According to r²SCAN, CN3Sc8 in #166 has an electron count per formula unit in the interstitial region of 2.64.
At the r2SCAN+rVV10 level, La6PdSb2 in P-62m shows a N(E_F) of 0.76 per eV per atom.